Task: estimate the HSE06 hybrid DFT result for Al2GaAs3 [R3] (in the unit cell of Al2GaP3).
Answer: computed band gap 2.02 eV